Simulation summary

Compound  System  Functional  Remark  Result
F-doped Σ5 (001) twist grain boundary in bcc Mo  one impurity atom per 0.99 nm²  GGA-PBEsol  the same calculation in r2SCAN missed its lab check  segregation energy at the preferred site with respect to the substitutional position in bulk Mo (negative = exothermic) -2.27 eV
pair of neutral C and Ne atoms in vacuum  pair energy minus the sum of the isolated-atom energies, lowest state found  scalar-relativistic LDA  not checked against measurements  two-body interaction energy at 2.2 Å separation -0.095 eV; two-body interaction energy at 2.4 Å separation -0.089 eV
formation of 2 H* from surface-bound H₂ on the (101̄5) facet of Ru with C₂H₅ already adsorbed at an areal density of 5.9 nm⁻²  supercell area of 1.35 nm²  rev-vdW-DF2  not checked against measurements; the layer rearranges into a lower form than its reference; it may split as it lands; the search may have missed a lower arrangement of the layer  ΔEr (each adsorbed species calculated separately) -0.90 eV
amorphous InGaZnO₄ generated with a cooling rate of 3 K/ps  Ga atom (bonded to 4 O; 2.98 Å from the defect) at an O vacancy holding one H (charge -1; as H on metal; the missing O was bonded to 2 In, 1 Ga and 1 Zn; nearest metals In at 1.3 Å, In at 2.1 Å, Ga at 2.3 Å, Zn at 2.7 Å and Ga at 3.4 Å)  r²SCAN  such values missed their lab check; a learned potential made the glass; metals trap two of the electrons, and in HSE06 such forms are almost never as stable as charge +1  quadrupole interaction constant C_Q of the ⁷¹Ga nucleus -22.1 MHz; electric field gradient asymmetry parameter 0.59
one Ga atom on a free-standing 1H-WSe₂ sheet missing one complete WSe_6 trigonal prism  relaxed adsorbed position, 74 atoms per periodic cell of the sheet  HSE06+rVV10 on r2SCAN+rVV10 geometries  the spin state depends on the k-mesh  highest occupied molecular orbital (HOMO) energy with respect to the vacuum on the atom's side of the sheet -5.50 eV; E_LUMO − E_vac (atom side) -5.04 eV
gaseous NBr  -  ωB97M-V//PBE0-D3(BJ)  -  spin multiplicity 2S+1 of the electronic ground state 3
tetragonal Al₃Zr  orientation-averaged, single crystal, totally diffuse boundaries (p = 0), ZrAl3-type D0₂₃  r2SCAN + spin-orbit coupling + a Boltzmann size-effect model  not checked against measurements; its bulk resistivity comes from a calculation that missed its lab check  ρ(295 K) of a square wire, w = h = 5 nm 53.7 μΩ cm; ρ(295 K) of a square wire, w = h = 10 nm 32.3 μΩ cm; ρ(295 K) of a square wire, w = h = 20 nm 21.4 μΩ cm; ρ(295 K) of a square wire, w = h = 50 nm 14.9 μΩ cm
interstitial H2O (molecular or as 2 OH) in a-In-Ga-Zn-O with In:Ga:Zn = 3:2:1  charge 0, as two hydroxyls, with O bonded to Ga at 1.96 Å, In at 2.11 Å, and O bonded to Ga at 2.01 Å, Zn at 2.15 Å, In at 2.28 Å  r²SCAN  a learned potential made the glass  highest harmonic LVM wavenumber of the defect in a rigid host 3506 1/cm; average Bader effective charge of the O in question -1.29 e
Si(100)-p(2×2) + 6.8 HF/nm², adsorbed on the bare buckled-dimer surface  1.18 nm² supercell  RPBE//r2SCAN+rVV10  a rebuilt layer, which a real surface needn't reach; r2SCAN+rVV10 missed its lab check on level shifts  ΔE_vac vs. the unmodified surface (referenced to the potential deep in the slab) 0.60 eV
gas-phase dissociative ionization e⁻ + RuEt(CO)2 → RuEt(CO) + CO⁺ + 2 e⁻  -  r2SCAN-D4//ωB97X-D3(BJ)  not checked against measurements  0 K thermochemical threshold energy 15.98 eV
BaO in the rock-salt structure  stress-free, space group Fm-3m  r2SCAN+rVV10  not checked against measurements  mean Ba–X distance (X = bonded atom) 2.761 Å; ECoN(Ba) 6
uncovered (111) face of rhodium  Cl atom (in CH3Cl2Si; bonded to Si, and to Rh of the surface; one of 2 alike) of reacted SiMeCl3 (split into CH3Cl2Si (on Rh) and Cl (on Rh)), surface coverage 1.01 nm⁻²  r2SCAN on r2SCAN+rVV10 geometries  other products may be lower  net Bader charge of the chlorine atom in the ground state -0.67 e; Bader atomic charge q(Cl) in the core-hole final state, hole charge counted -0.08 e; Bader electrons gained by the adsorbate upon core-hole creation (overestimates the charge transfer) 0.69